DFT results

TiRuP (P-62m, No. 189) was studied in r²SCAN, where its volume-normalised absorption cross-section of a small spherical particle in water over 400–700 nm equals 10 μm²/μm³ and its volume-normalised absorption cross-section of a small spherical particle in water over 700–1350 nm equals 3.9 μm²/μm³.
Within r²SCAN, NaBiWTeO8 (I-4, No. 82) is found to have an average Bader volume of Na of 8.2 Å3, an average Bader volume of Bi of 16.3 Å3, an average Bader volume of W of 10.1 Å3, an average Bader volume of Te of 10.7 Å3 and an average Bader volume of O of 14.4 Å3.
Within r²SCAN, Sc3Zn9Al2 (Immm, No. 71) is found to have a reflectivity for light of wavelength 450 nm of 50 %, a reflectivity for light of wavelength 550 nm of 54 %, a reflectivity for light of wavelength 633 nm of 56 % and a reflectivity for light of wavelength 650 nm of 57 %.
LaAgO3 (Pbcm, No. 57) was studied in r²SCAN shifted to the HSE06 gap, where its long-wavelength refractive index equals 2.36, its optical permittivity ε_opt equals 5.58, its index of refraction at 589 nm equals 2.56, its optical birefringence (λ → ∞) equals 0.402, its birefringence at 589 nm equals 0.534 and its direct absorption onset at α = 1 μm⁻¹ equals 2.84 eV.
Pu2(SO4)3 (C2/c, No. 15) was studied in r²SCAN+U, where its Pu 6d orbital occupancy per atom equals 1.1, its band center ε_6d − E_VBM of occupied Pu states equals -6.17 eV, its Pu 5f orbital occupancy per atom equals 5.2, its band center ε_5f − E_VBM of occupied Pu states equals -0.47 eV, its S 3p orbital occupancy per atom equals 1.2 and its band center ε_3p − E_VBM of occupied S states equals -8.14 eV.
Within r²SCAN+rVV10, BaAg2SiTe2Se2 (C2, No. 5) is found to have a band center ε_5s − E_VBM of occupied Te states of -11.77 eV, a Te 5p orbital occupancy per atom of 4.7, a band center ε_5p − E_VBM of occupied Te states of -3.21 eV, a Se 4p orbital occupancy per atom of 4.8 and a band center ε_4p − E_VBM of occupied Se states of -3.54 eV.
Within r²SCAN+rVV10 shifted to the HSE06 gap, Rb2CeYSe4 (P2/m) is found to have a direct absorption onset at α = 1 μm⁻¹ of 3.01 eV, a theoretical absorption onset energy minus bandgap of 0.15 eV, a direct absorption onset at α = 10 μm⁻¹ of 4.89 eV, an α_dir(589 nm) of 0.00 per μm and a theoretical maximum power conversion efficiency of a 0.5 μm thick solar cell from direct absorption of 2.8 %.
Within r²SCAN, La4Ag3Zn2 (P-3m1) is found to have a distance between the nearest silver and zinc atoms of 2.74 angstrom, a minimum La–La interatomic distance of 3.07 angstrom, a distance between the nearest lanthanum and zinc atoms of 3.18 angstrom and a distance between the nearest lanthanum and silver atoms of 3.21 angstrom.